First-principles data

Crystal, Symmetry, Case, Theory, Remark, Result
RbKTl2BrCl3, #6, -, PET-MAD-S 1.6 (machine-learned potential), -, formation energy per atom -1.7 eV/atom
SnZrBr6, R-3, -, AM05, -, reciprocal of the direction-averaged inverse hole effective mass 1.423 m₀; isotropic shear modulus μ (Hill approximation) 9.10 GPa; VRH-averaged elastic modulus E 21.35 GPa; C11 20.52 GPa; C12 0.62 GPa
Ga2CO, #122, -, r²SCAN, -, atomic volume 12 A^3/atom
CdPd2Cu, #225, lattice parameters set to ZnPd2Cu values, HSE, without LO-TO splitting, highest optical phonon frequency at Γ 235 cm-1